Formula; Case; Theory; Remark; Thickness-mode electromechanical coupling coefficient kt² [%]
GaN (wurtzite), B content 16.7% of cation sites; (0001) film at -2% biaxial strain, one quasi-random Ga40B8N48 cell; r²SCAN; not checked against measurements; 0.1